Simulation summary

Task: estimate the ωB97M-V//r2SCAN+rVV10 with a CCSD(T) cluster correction result for the reaction Si2H6(g) + H* → SiH3* + SiH4(g) (exchange with a surface group; the molecule's Si atom gives one of its own H atoms to the leaving group, and takes the surface's) at a surface Si atom on H-covered Si(001)-2×1 (2.36 nm² cell) (remark: not checked against measurements).
Answer: ΔE‡ (from the adsorbed state) 2.03 eV, apparent activation energy (TS relative to the separated reactants) 1.55 eV, barrier for the back reaction of the adsorbed products 2.08 eV and overall reaction barrier, maximum energy rise from any state to a subsequent state, including product desorption 2.03 eV

Task: estimate the r2SCAN+rVV10 result for the reaction O-H* + Hf(NMe2)4 → O-Hf(NMe2)3* + HNMe2 (Hf(NMe2)4 = tetrakis(dimethylamido)hafnium) at a full inhibitor layer of aniline (bound by aniline + OH* → C6H6N* + H2O; 4.3 per nm²), less one molecule per cell, on amorphous InGaZnO4 with 6.9 OH/nm² (1.16 nm² supercell) (remark: not checked against measurements; one patch of a glass that a learned potential made; the slab has a lower form).
Answer: apparent barrier (transition state vs. separated reactants) 0.02 eV, barrier height measured from the adsorbed state 0.93 eV, shift of the transition-state energy by the inhibitor, inhibited less uninhibited surface, each at its best site 2.00 eV, energy of the adsorbed products relative to the separated reactants -0.68 eV and reaction energy between isolated reactants and isolated products -0.71 eV

Q: What does r2SCAN+rVV10 give for polar o-HfO2 (101) (bulk Pmn2_1, free-standing slab, 2 cation layers) (surfaces labeled by the direction of P in the as-cut film, nothing adsorbed, axes of the 3.4 × 5.1 × 3.8 Å cell) (remark: not checked against measurements; the film left that phase as it relaxed, and what it became depends on the search)?
A: The mean bond length of oxygen with 2 cation neighbours on the negatively polarised face is 2.00 Å, the average partial charge (Bader) of O with cation coordination number 2 at the negative polar surface is -1.27 e, the mean bond length of oxygen with 3 cation neighbours on the negatively polarised face is 2.07 Å and the average partial charge (Bader) of O with cation coordination number 3 at the negative polar surface is -1.31 e.

Task: estimate the PBEsol + Landauer transport result for S at the Σ7 (321)[-111] symmetric tilt grain boundary in fcc Rh (substituting for Rh, 3.7 solute atoms per nm²) (remark: the same calculation in r2SCAN missed its lab check on pure metals' clean boundaries; the solute changed the boundary's structure; may not be converged).
Answer: increase in resistance-area product over the clean boundary 0.045 fΩ m², resistance-area product 0.552 fΩ m², mean reflection coefficient for electrons 55.9 % and specific Landauer conductance (per unit area) 1.012 ×10¹⁵ S/m²